Calculated properties

With PBEsol ΔSCF on r²SCAN+rVV10 geometries, we obtain for a surface Ru atom (bonded to 9 Ru, and to Si and Cl of the adsorbate; 0.2 Å above the adsorbate-free surface's top heavy atom; one of 3 alike) beside reacted Si2Cl6 (split into ClSi (on Ru), 3 × Cl (on Ru) and Cl2Si (on Ru)) on bare Ru(0001) surface (adsorbed at an areal density of 0.99/nm²) (remark: its lab check passed, but had no case like this; other products may be lower) a Ru 3d5/2 binding energy (referenced to the Fermi level, calibrated to one measured line) of 279.74 eV and a Ru 3d5/2 binding energy shift relative to the substrate peak of -0.25 eV.